Simulation summary

Crystal & measured & Functional & D(E) averaged from about 0.2 eV below to about 0.2 eV above E$_F$ [states/eV per atom] & Average Fermi velocity [10⁵ m/s] & VRH shear modulus G [GPa] & Aggregate Young's modulus Y (VRH) [GPa] & C$_{12}$ [GPa] & C$_{44}$ [GPa] \\
\hline
rock-salt zirconium monocarbide & shear modulus 178 GPa (B1, 300 K), Young's modulus 388 GPa (cubic, NaCl-type), C12 99 GPa (rock salt, single crystal), C44 159.3 GPa (single crystal, 298 K, carbon-deficient, ZrC0.89 to ZrC0.94) & DFT (LDA) & 0.152 & 5.611 & 176.5 & 427.6 & 109.5 & 159.0 \\